Calculated properties

Sn2MgSr5O in Cm was studied in DFT-PBEsol, where its nearest-neighbor distance averaged over Sr atoms equals 2.579 Å and its nearest-neighbor distance averaged over Mg atoms equals 2.085 Å.